Computed values

We ran PBEsol on tetragonal Ni<sub>2</sub>Ca<sub>5</sub>Sb (space group I4/mcm) and found that its shear modulus of elasticity is 20 GPa and its Young's modulus is 50 GPa.